Simulation summary

1. BaSrCaBr6 [P-31c]: r2SCAN+rVV10 shifted to the HSE06 gap long-wavelength limit of the optical refractive index n∞ 1.72, optical permittivity ε_opt 2.97, refractive index at 589 nm 1.76, Δn (long-wavelength limit) 0.018, birefringence Δn at 589 nm 0.019, Abbe coefficient 35
2. Ba2Au3In4Sb [P-4m2]: DFT-r2SCAN Ba 5p orbital occupancy per atom 6.0, occupied Ba 5p band center relative to the Fermi level -13.93 eV, Au 5d orbital occupancy per atom 9.7, occupied Au 5d band center relative to the Fermi level -4.60 eV, In 5s orbital occupancy per atom 1.4, occupied In 5s band center relative to the Fermi level -5.33 eV
3. Ti2SbTe2 [R-3m]: r2SCAN+rVV10 partial DOS of Ti 3d states at EF per eV and Ti atom 1.22, partial DOS of Sb 5s states at EF per eV and Sb atom 0.012, partial DOS of Sb 5p states at EF per eV and Sb atom 0.11, partial DOS of Te 5s states at EF per eV and Te atom 0.010, partial DOS of Te 5p states at EF per eV and Te atom 0.19
4. MgSc2HfS6 [R3]: r2SCAN shifted to the HSE06 gap direct absorption onset at α = 1 μm⁻¹ 2.88 eV, calculated onset energy in excess of the band gap Eg 0.25 eV, direct absorption onset at α = 10 μm⁻¹ 3.13 eV, absorption coefficient at 589 nm from direct transitions 0.00 per μm, ideal solar cell efficiency η (thickness L = 0.5 μm, direct absorption) 5.5 %
5. MnTaO4 [P-1]: r2SCAN+U Vzz at the Mn nucleus -3.05 ×10²¹ V/m², quadrupole asymmetry parameter for manganese 0.41, absolute value of eQV_zz/h at the manganese nucleus 24.3 MHz, position of the highest-frequency peak in the manganese NQR spectrum 7.08 MHz, Vzz at the Ta nucleus 18.7 ×10²¹ V/m², quadrupole asymmetry parameter for tantalum 0.47
6. Hf2MnIr [P4/mmm]: DFT-r2SCAN product of resistivity and electron mean free path along the least favourable axis 24.0 ×10⁻¹⁶ Ω m²
7. Ba3La2MoO9 [P-3m1]: DFT-r2SCAN crystal density 5.96 g cm⁻³
8. Fe3Ni8 [C2/m]: DFT-r2SCAN magnetization 1.41 T, spin polarization of the density of states at the Fermi level -66 %
9. C20H14ClNO2 [P-1]: r2SCAN+rVV10 electron effective mass m* 13.00 m_e
10. Cs3La2CeTe6 [C2/m]: r2SCAN+rVV10 Cs 5p orbital occupancy per atom 6.0, centroid of the occupied Cs 5p PDOS (E_VBM = 0) -9.04 eV, La 5d orbital occupancy per atom 1.8, La 4f orbital occupancy per atom 0.2, centroid of the occupied La 4f PDOS (E_VBM = 0) -1.44 eV, Ce 5d orbital occupancy per atom 1.7
11. WNi8 [I4/mmm]: DFT-r2SCAN modulus of elasticity in shear 101 GPa, Young's modulus (Y) 265 GPa, lateral contraction ratio ν 0.32, crystal density 11 g cm⁻³, bulk modulus under hydrostatic loading 241 GPa, universal anisotropy index A^U 1.1
12. MnPd6Sn [P4/mmm]: DFT-r2SCAN optical dielectric constant (real part, 633 nm) -2.8, imaginary part of the dielectric function at 633 nm 26